DFT results

Formula  Symmetry  Theory  Mixing enthalpy with respect to F-43m BP and F-43m BAs [meV per atom]
As1 B2 P1  P-4m2  RPA@r2SCAN  19.48